Within r2SCAN meta-GGA, VNi$_{2}$Si$_{2}$ in I4/mmm, tetragonal is found to have a formation energy of -0.42 eV per atom.
Within r2SCAN meta-GGA, YCd2BiO6 in R3 is found to have a formation energy of -1.83 eV per atom.
VWTi2Si4 in Pmm2 was studied in HSE06 hybrid DFT (remark: doubtful: it includes the strain energy of another functional's geometry), where its formation energy equals -0.35 eV per atom.
Within r2SCAN meta-GGA, K$_{3}$AuSeS in R3c, rhombohedral is found to have a formation energy of -1.14 eV per atom.